{"compound": "W3Mo", "space_group": "#65", "method": "DFT (r2SCAN)", "cell volume per atom [Å³/atom]": 16}
{"compound": "rhombohedral perovskite lanthanum aluminum oxide", "method": "DFT-PBE", "Γ-point frequency of the computational cell's topmost phonon branch [cm-1]": 727.1}
{"compound": "black arsenic", "system": "ultrathin sheet, 2 layers thick", "method": "rev-vdW-DF2", "EA [eV]": 4.3}
{"compound": "B4N3P", "space_group": "#8", "method": "PET-OMat-S (machine-learned potential)", "cell volume per atom [Å³/atom]": 7}
{"compound": "(110) IrCoCdSi surface", "space_group": "#99", "system": "8.0-Å-thick slab", "method": "DFT (LDA)", "remark": "doubtful: it includes the strain energy of another functional's geometry", "surface energy per unit area [J/m²]": 2.0}
{"compound": "(010) HfTiGe2 surface", "space_group": "#38", "system": "3.8-Å-thick slab", "method": "DFT-PBEsol", "vacuum work function [eV]": 4.1}
{"compound": "Sn2PbSiGe4", "space_group": "#6", "method": "DFT (r2SCAN)", "density of states within about 0.4 eV of the Fermi energy [states/eV per atom]": 0.083}
{"compound": "Sn3GeO8", "space_group": "#71", "system": "Bi_{Sn} (site 2 of 2), 1 out of 6", "method": "r2SCAN+rVV10", "remark": "doubtful", "net spin magnetisation per cell [Bohr magnetons]": 0.111, "maximum site-projected spin moment [Bohr magnetons]": 0.019}
{"compound": "indium monosulfide", "space_group": "#12", "system": "ultrathin sheet, 2 layers thick", "method": "PBEsol+D3(BJ)", "ionisation energy [eV]": 5.8}
{"compound": "(110) indium(III) antimonide surface", "system": "11.5-Å-thick slab", "method": "DFT-PBEsol", "theoretical bandgap energy [eV]": 0.6, "expt.": "bulk InSb (zincblende, F-43m): band gap = 0.18 eV (298 K)"}
{"compound": "(11-20) Cd2SSe surface", "space_group": "#160", "system": "4.2-Å-thick slab", "method": "HSE06@PBE", "theoretical bandgap energy [eV]": 2.9}
{"compound": "(11-20) CuPt-ordered InGaSb2 surface", "space_group": "#160", "system": "6.8-Å-thick slab", "method": "PBE+D3(BJ)", "remark": "doubtful: it includes the strain energy of another functional's geometry", "surface energy per unit area [J/m²]": 0.6}
{"compound": "MgZn3O4", "space_group": "#221", "method": "DFT (r2SCAN)", "lattice parameter a [Å]": 4.259}
{"compound": "Ti2Si3C5", "space_group": "#160", "system": "neutral V_{C} (site 4 of 5), 40-atom host supercell", "method": "DFT-PBEsol", "mean radial displacement of the defect's first coordination shell (positive outward) [Å]": -0.037, "displacement d_max of the most displaced host atom [Å]": 0.076}
{"compound": "Ti2C", "space_group": "Fd-3m", "system": "(001) surface, 6.5 Å film", "method": "PET-OMat-S (machine-learned potential)", "surface energy per unit area [J/m²]": 1.8}
{"compound": "Ti", "space_group": "P6/mmm", "method": "DFT-PBEsol", "lattice parameter a [Å]": 4.506, "lattice parameter c [Å]": 2.796, "ρ_calc [g/cc]": 4.850, "mean nearest-neighbour distance [Å]": 2.666, "closest atom–atom distance [Å]": 2.602, "expt.": "a = 4.625, c = 2.813 Å (ω, hexagonal, 298 K); Ti (P63/mmc): density = 4.5 g/cm³ (wire)"}
{"compound": "LiPd7", "space_group": "#225", "system": "neutral V_{Pd} (next to 2 Li and 10 Pd), 32-atom host supercell", "method": "DFT-PBEsol", "remark": "doubtful", "density of states within about 0.4 eV of the Fermi energy [states/eV per atom]": 1.134}
{"compound": "fully lithiated graphite (LiC6)", "system": "(10-10) slab, 3.7-Å-thick slab", "method": "rSCAN", "remark": "doubtful: it includes the strain energy of another functional's geometry", "surface energy per unit area [J/m²]": 3.7}
{"compound": "PbSnSe2", "space_group": "P1", "system": "Bi substituting for Pb (site 1 of 3), 1 in 6", "method": "PW91", "remark": "doubtful: it includes the strain energy of another functional's geometry", "substitution energy [eV]": 0.8}
{"compound": "LiBiO3", "space_group": "R-3c", "system": "(11-20) surface, 8.1 Å film", "method": "DFT-PBEsol", "EA [eV]": 6.9}
{"compound": "PdNiGe2", "space_group": "#25", "method": "DFT-PBE", "remark": "without LO-TO splitting", "highest Γ-point phonon frequency [cm-1]": 250}
{"compound": "(001) CuAl4 surface", "space_group": "#87", "system": "7.9-Å-thick slab", "method": "DFT-PBE", "vacuum work function [eV]": 4.3}
{"compound": "K2PtC2", "space_group": "P-3m1", "system": "(11-20) surface, 5.1 Å film", "method": "MACE-MPA-0 (machine-learned potential)", "surface energy per unit area [J/m²]": 0.2}
{"compound": "Mg3CdHgSSe4", "space_group": "#6", "method": "DFT-PBEsol", "electron band mass [m₀]": 0.10}